We ran PBE on Be3ZnO4 [Amm2] (+1.5% uniaxial strain along [010]) and found that its lattice constant a is 2.791 Å, its lattice constant b is 6.896 Å, its lattice constant c is 7.249 Å, its density is 3.723 g/cm³, its mean distance to the nearest neighbour is 1.670 Å and its shortest distance from Zn to its first shell of neighbours is 1.901 Å.
We ran PBEsol on GaAlO$_{3}$ [R32] and found that its lattice constant a is 4.894 Å, its lattice constant c is 13.23 Å, its density is 5.254 g/cm³, its mean distance to the nearest neighbour is 1.897 Å, its shortest distance from Al to its first shell of neighbours is 1.873 Å and its longest distance from Al to its first shell of neighbours is 1.982 Å.
We ran PBE on La$_{2}$CuAl [P4/mmm] (-1% [001] uniaxial strain) and found that its lattice constant a is 3.682 Å, its lattice constant c is 7.654 Å, its density is 5.895 g/cm³, its mean distance to the nearest neighbour is 3.211 Å, its shortest distance from La to its first shell of neighbours is 3.191 Å and its longest distance from La to its first shell of neighbours is 3.963 Å.
We ran PBE on Ti7Cu3Al4 [P4mm] (-1% biaxial strain in the (001) plane) and found that its lattice constant a is 2.788 Å, its lattice constant c is 27.55 Å, its density is 4.914 g/cm³, its mean distance to the nearest neighbour is 2.747 Å, its shortest distance from Al to its first shell of neighbours is 2.788 Å and its longest distance from Al to its first shell of neighbours is 2.868 Å.
We ran PBEsol on In$_{6}$P$_{5}$Sb [Cm] and found that its lattice constant a is 18.44 Å, its lattice constant b is 4.225 Å, its lattice constant c is 8.480 Å, its density is 4.988 g/cm³, its mean distance to the nearest neighbour is 2.565 Å and its β of the conventional cell is 103.3 °.
When SnGeSi2O8 [P1] (-3% biaxial strain in the (001) plane) is calculated with r2SCAN, the lattice constant a is 4.972 Å, the lattice constant b is 5.052 Å, the lattice constant c is 9.120 Å, the density is 3.270 g/cm³, the mean distance to the nearest neighbour is 1.685 Å and the shortest distance from Ge to its first shell of neighbours is 1.739 Å.
We ran rev-vdW-DF2 on RhSBr [Pmmn] and found that its lattice constant a is 3.566 Å, its lattice constant b is 4.630 Å, its lattice constant c is 7.942 Å, its density is 5.443 g/cm³ and its mean distance to the nearest neighbour is 2.406 Å.
We ran r2SCAN on MnPt$_{5}$Ni$_{6}$ [P4/mmm] ((001) biaxial strain, ε = -2%) and found that its lattice constant a is 2.662 Å, its lattice constant c is 21.75 Å, its density is 14.89 g/cm³, its mean distance to the nearest neighbour is 2.603 Å, its shortest distance from Pt to its first shell of neighbours is 2.615 Å and its longest distance from Pt to its first shell of neighbours is 2.662 Å.